{"compound": "reaction 10 Al3Ti(s) + Ti(N(CH3)2)3Cp(g) → 3 AlN(s) + 11 TiC(s) + 27 Al(s) + 23/2 H2(g)", "method": "optB88-vdW//rev-vdW-DF2", "remark": "this method missed its lab check, putting depositions too far uphill", "ZPE-uncorrected reaction energy (electronic energies only) [eV]": -10.56, "ΔG_rxn (200 °C, each gas at 1 bar) [eV]": -19.16, "ΔG_rxn (300 °C, each gas at 1 bar) [eV]": -20.39, "ΔG_rxn (400 °C, each gas at 1 bar) [eV]": -21.63}
{"compound": "aqueous Si(OH)₃-OSi(OH)₃ + OH⁻ reaction (Si–O cleavage, SiO₂ cluster model)", "system": "6 added explicit waters, c(etchant) = 1 mol/L, along the associative path", "method": "ωB97M-V/SMD//B3LYP-D4", "remark": "this method missed its lab check; in ωB97M-V/SMD it lies below a neighboring minimum, so is no barrier from that side", "G_rel of the 2nd TS (2 H transfers, T = 25 °C, zero at isolated reactants) [kJ mol⁻¹]": 19.4}